SevenNet-l3i5 (machine-learned potential) run on HfZrN2 [P-1], neutral H interstitial, 32-atom cell, from the pure elements finished: formation energy = 1.2 eV
DFT-PBE run on Co2Ag2Al3 [Cm], (010)-oriented surface, 5.7 Å film finished: density of states within about 0.2 eV of the Fermi level = 0.950 states/eV per atom
DFT (r2SCAN) run on GaBNP [R3m], (11-20) surface, 9.6 Å film (remark: doubtful: it includes the strain energy of another functional's geometry) finished: surface energy = 1.4 J/m²
DFT-PBEsol run on Bi6Sb2Se11S, isolated sheet finished: ionization potential = 5.7 eV
DFT (LDA) run on Co2CuS4 [Fd-3m] (remark: doubtful: it includes the strain energy of another functional's geometry) finished: energy of mixing from Co3S4 and Cu3S4 in the Fd-3m structure = -116.4 meV/atom
DFT-PBE run on t-zirconia, (100)-oriented surface, 5.4 Å film finished: electron affinity = 2.0 eV [experiment: ZrO2 (phase not stated): electron affinity = 2.5 eV]
DFT (r2SCAN) run on B20 cobalt monosilicide [P2_13], (001)-oriented surface, 8.8 Å film (remark: doubtful: it includes the strain energy of another functional's geometry) finished: surface energy = 2.1 J/m²
DFT (r2SCAN) run on KMgNiO6I [P312], (11-20)-oriented surface, 10.4 Å film finished: surface energy = 1.0 J/m²
DFT (LDA) run on orthorhombic silver(II) fluoride, isolated sheet, 1 layer finished: work function = 7.4 eV
optB88-vdW run on W4Ge3Si5 [Amm2], Al substitutional on Ge (site 2 of 3), 1 in 6 (remark: doubtful: it includes the strain energy of another functional's geometry) finished: substitution energy = -1.0 eV
HSE03 run on MoWSe4 [P-6m2], neutral W vacancy, 24-atom cell (remark: doubtful: the moment doesn't fit the electron count, so bands are partly filled on this k-mesh) finished: calculated gap between filled and empty levels = 0.000 eV, net spin moment of the cell = 1.5 μB, largest spin moment on one atom = 0.161 μB
hybrid DFT (HSE06) run on InGaAl2P4 [P3m1], neutral P vacancy (next to 3 Al and 1 Ga), 32-atom cell finished: calculated widest gap near the Fermi level = 0.612 eV, calculated gap between filled and empty levels = 0.000 eV
DFT (r2SCAN) run on 6H-silicon carbide [P6_3mc] finished: lattice constant a = 3.078 Å, lattice constant c = 15.10 Å [experiment: a = 3.073, c = 15.07 Å (α, hexagonal)]
DFT-PBEsol run on Sc3Al [P63/mmc], Y substituting for Sc, 16.7% Y finished: density of states within about 0.4 eV of the Fermi level = 1.287 states/eV per atom
DFT-PBEsol run on Rb2Hf2O5 [P4/mmm], neutral Rb vacancy (20-fold site), 36-atom cell, from the pure elements finished: formation energy = 2.8 eV
r2SCAN+rVV10 run on Rh2O3(III)-type indium oxide, neutral vacant In site (site 1 of 2), 40-atom cell, O-rich (remark: doubtful: it includes the strain energy of another functional's geometry) finished: formation energy = 5.0 eV
DFT-PBEsol run on Sc3In2GaN6 [P2/m] finished: formation energy = -1.0 eV per atom
PBE+D3(BJ) run on antimony telluride (Sb2Te3) [R-3m], neutral Cu interstitial, 35-atom cell finished: largest shift of a host atom = 0.156 Å
HSE06@PBE run on Al5PAs4 [Cm], (010)-oriented surface, 8.0 Å film finished: calculated band gap = 1.8 eV
DFT-PBE run on Cd2SeTe [P3m1], under +1.5% of biaxial strain in the (0001) plane finished: calculated gap between filled and empty levels = 0.193 eV, calculated widest gap near the Fermi level = 0.275 eV
DFT-PBEsol run on CoPtSi2 [Pmn2_1], (100)-oriented surface, 6.8 Å film finished: surface energy = 2.2 J/m²
HSEsol run on orthorhombic tridymite (SiO2) [C2221], (110) surface, 4.4 Å film finished: ionization potential = 9.7 eV [experiment: SiO2 (amorphous): ionisation energy = 9.4 eV]
DFT (LDA) run on alpha-tungsten trioxide [P4/ncc], (100)-oriented surface, 13.2 Å film finished: electron affinity = 7.7 eV [experiment: WO3 (P21/c): electron affinity = 6.4 eV]
PW91 run on rock-salt indium monotelluride, (001)-oriented surface, 18.9 Å film finished: work function = 4.4 eV
PW91+U run on MgMnTe2 [P3m1], neutral Te vacancy (site 6 of 6), 36-atom cell finished: net spin moment of the cell = 45 μB, largest spin moment on one atom = 4.619 μB
optB88-vdW run on HfSn3Se8 [P-3m1] finished: volume = 27 Å³ per atom
DFT-PBE run on CuAl2-type Ta2Ni, (101)-oriented surface, 9.6 Å film finished: density of states within about 0.2 eV of the Fermi level = 1.101 states/eV per atom
DFT-PBEsol run on MoRuNi [C2/m], (001)-oriented surface, 18.0 Å film finished: density of states within about 0.2 eV of the Fermi level = 1.075 states/eV per atom
DFT-PBEsol run on Cs2O [Pnnm], (001) surface, 4.2 Å film finished: mean distance to the nearest neighbour = 2.730 Å, distance between the film's outermost nuclei = 2.676 Å, shortest distance between two atoms = 2.730 Å
DFT-PBEsol run on orthorhombic NiGe [Pnma], (001) surface, 8.6 Å film finished: mean distance to the nearest neighbour = 2.331 Å, distance between the film's outermost nuclei = 7.473 Å, shortest distance between two atoms = 2.320 Å
vdW-DF-cx run on 1T-titanium ditelluride, neutral H interstitial, 27-atom cell finished: density of states within about 0.4 eV of the Fermi level = 0.494 states/eV per atom
DFT-PBE run on hexagonal lithium peroxide [P6_3/mmc], neutral native Li interstitial, 32-atom cell, O-rich finished: formation energy = 2.3 eV